Calculated properties

| crystal | space group | case | method | remark | result |
|---|---|---|---|---|---|
| barium pyroselenite | #15 | 2D form, layer number N = 1 | r2SCAN+D3(BJ) | doubtful | m_h* (harmonic average over directions) 5.888 m0 |
| Hf2SeTe3 | Pm | - | vdW-DF3-opt2 | doubtful: it includes the strain energy of another functional's geometry | ΔE_f -0.94 eV atom⁻¹ |
| BaGa3Al | #107 | - | PBEsol | without LO-TO splitting | highest-frequency Γ mode without LO–TO splitting 279 1/cm |
| dinickel boride(001) slab | #62 | t_film = 9.3 Å | PBEsol | - | workfunction 4.99 eV |
| IrBiS | #29 | substitutional lead impurity at the bismuth site, 1 out of 8 | HSE06 | - | theoretical widest DOS gap near the Fermi level E_F 0.941 eV; theoretical E_gap (HOMO-LUMO) 0.000 eV |
| SrCaAg2 | Pmma | neutral Sr interstitial, 32-atom cell, from the pure elements | HSE06 | doubtful: it includes the strain energy of another functional's geometry | formation enthalpy 2.83 eV |
| In3B2PAs4 | Imm2 | (100) surface, 7.6 Å film | r2SCAN | - | average nearest-neighbor distance 2.279 Å; vertical distance between the film's topmost and bottommost nuclei 6.989 Å; min. internuclear distance 1.926 Å |
| ordered Zr0.5Ti0.5NH | #99 | - | r2SCAN | - | theoretical bandgap 0.00 eV |
| Sr2Ag3GaAl4 | P-4m2 | - | r2SCAN | - | electronic density of states near the Fermi level (within about 0.4 eV) 0.427 states/eV per atom |
| RuCo5Al6 | Cmmm | Ni substituting for Co (site 3 of 3), 10% Ni | mBEEF | - | electronic density of states near the Fermi level (within about 0.4 eV) 0.318 states/eV per atom |
| nickel monoselenide | #166 | - | r2SCAN+D3(BJ) | - | electronic density of states near the Fermi level (within about 0.4 eV) 0.739 states/eV per atom |
| ZnIn2GeN4 | I-42m | (100) surface, 7.1 Å film | HISS | doubtful: it includes the strain energy of another functional's geometry | surface energy γ 2.89 J/m2 |
| SnSi7C2Ge6 | Cm | P substituting for C (4-fold site), 1 in 6 | PBEsol | - | substitutional energy -1.21 eV |
| SrCo3B2 | #191 | neutral boron monovacancy, simulation box of 36 atoms | PBEsol | - | electronic density of states near the Fermi level (within about 0.4 eV) 0.688 states/eV per atom |
| LaPdSb2(100) slab | #129 | t_film = 4.5 Å | HSE06 | - | theoretical bandgap 0.00 eV |
| SrNbNO2 | #46 | substitutional germanium impurity at the nitrogen site, 1 out of 6 | r2SCAN+D3(BJ) | doubtful | total spin moment per cell 0.500 μB; highest spin magnetic moment among all atomic sites 0.132 μB |
| Mg2ZnN2 | C2/m | (100) surface, 9.3 Å film | r2SCAN+D3(BJ)-ATM | - | valence band maximum below the vacuum level 4.75 eV |
| HfZrS2Te2 | C2/m | - | r2SCAN+SOC | - | electronic density of states near the Fermi level (within about 0.2 eV) 0.108 states/eV per atom |
| rocksalt yttrium(III) nitride | #225 | substitutional lanthanum impurity at the yttrium site, 1 out of 27 | r2SCAN+D3(BJ)+SOC | doubtful: it includes the strain energy of another functional's geometry | substitutional energy 1.45 eV |
| Al6P3AsSb2 | P3m1 | neutral Sb-on-As antisite, 48-atom cell, from the pure elements | PBEsol | - | formation enthalpy 0.87 eV |
| magnesium carbodiimide | #166 | substitutional manganese impurity at the magnesium site, 1 out of 8 | GAM | - | substitutional energy 1.20 eV |
| TiMo4S8Se2 | - | neutral selenium-on-molybdenum antisite (site 3 of 4) in a sheet, simulation box of 30 atoms | r2SCAN+SOC | doubtful | workfunction 5.66 eV |
| TaV3Pt8Ni4 | #23 | - | N12 | doubtful: it includes the strain energy of another functional's geometry | alloy formation enthalpy from the I-4m2 parent compounds TaPt2Ni and VPt2Ni 6.418 meV/atom |
| Ir2RhAl8 | #71 | - | PBEsol | - | B_0 154 GPa |